Task: estimate the r²SCAN+SOC result for a neutral vacancy on the Pt sublattice (site 2 of 5) in orthorhombic Pt-Ag compound Pt7Ag5 in Pmm2 (platinum-rich, 36 atoms/cell) (remark: doubtful: it includes the strain energy of another functional's geometry).
Answer: formation energy 0.86 eV

Q: What does WC give for a neutral vacancy on the As sublattice (site 2 of 4) in monoclinic Ga2AlAs2Sb in Pm (24-atom supercell, elemental reference states) (remark: doubtful: it includes the strain energy of another functional's geometry)?
A: The formation energy is 3.39 eV.

Task: estimate the SevenNet-0 (machine-learned potential) result for a neutral vacancy on the Ag sublattice in orthorhombic Sr-Pd-Ag compound Sr5Pd2Ag in Fmmm (32-atom supercell, elemental reference states).
Answer: formation energy 0.70 eV

Q: What does PBEsol give for a neutral vacancy on the O sublattice (next to 1 Hf and 2 Ti) in orthorhombic HfTi2SiO8 in Cmm2 (48-atom supercell, elemental reference states)?
A: The formation energy is 5.72 eV.

Q: What does HSE06 give for a neutral vacancy on the Nb sublattice (site 2 of 3) in trigonal niobium silicide (Nb10Si7) in P-31m (niobium-rich, 34 atoms/cell) (remark: doubtful: it includes the strain energy of another functional's geometry)?
A: The formation energy is 2.71 eV.

Task: estimate the r²SCAN+rVV10 result for neutral Mo on the Ti site in tetragonal Ti-Mo-Au compound Ti2MoAu in P4/mmm (32-atom supercell, elemental reference states).
Answer: formation energy 1.02 eV

Task: estimate the SevenNet-0 (machine-learned potential) result for a neutral In-on-Ag antisite (next to 12 Ag) in Au3Ag5In4 in P3m1 (48-atom cell, from the pure elements).
Answer: formation energy -0.52 eV

Q: What does PBEsol give for neutral Pd on the Sc site in hexagonal Sc-Pd-In compound Sc3Pd2In4 in P-6 (27-atom supercell, elemental reference states)?
A: The formation energy is 1.39 eV.

Q: What does HSE06 give for neutral S on the Te site (site 3 of 4) in rhombohedral Cd6HgS3Te4 in R3m (42-atom supercell, elemental reference states) (remark: doubtful: it includes the strain energy of another functional's geometry)?
A: The formation energy is -0.34 eV.

Task: estimate the LDA result for neutral Ir on the Au site in cubic V-Ir-Au compound V6IrAu in Pm-3 (32-atom supercell, elemental reference states) (remark: doubtful: it includes the strain energy of another functional's geometry).
Answer: formation energy -1.54 eV

Q: What does HSE06 give for a neutral vacancy on the Se sublattice (next to 2 Ge and 1 Pd) in a sheet of PdGeSe4 (36-atom supercell, elemental reference states) (remark: doubtful: it includes the strain energy of another functional's geometry)?
A: The formation energy is 0.42 eV.

Q: What does MACE-MPA-0 (machine-learned potential) give for a neutral vacancy on the Ge sublattice (site 1 of 6) in rhombohedral tin germanide (SnGe6) in R-3m (germanium-rich, 42 atoms/cell)?
A: The formation energy is 0.59 eV.